Simulation summary

Within r2SCAN, tetragonal Ti2TaZn [No. 123] is found to have a DOS within ~0.2 eV of EF of 1.262 states/eV per atom and a ⟨vF⟩ of 2.876 10⁵ m/s. Within PBEsol, a Sb_As center in orthorhombic MgSiPAs [No. 24] (1 in 10) is found to have an energy of substitution of 0.77 eV.